Computed values

r2SCAN gives Ca₅Ni₉ in R3m, No. 160 a bulk modulus of 89 GPa.